{"formula": "Na atom dissolved interstitially in amorphous Mo₂C", "case": "relaxed from the largest voids, mean over sites", "xc": "r2SCAN meta-GGA", "remark": "a learned potential made the glass", "net Bader charge on Na in the relaxed resting position [e]": 0.75, "QTAIM atomic volume of Na at the equilibrium position [Å^3]": 6.5, "local moment on the Na atom at its resting site [μ_B]": 0, "first-neighbour distance of the Na atom at its local energy minimum [Å]": 2.27}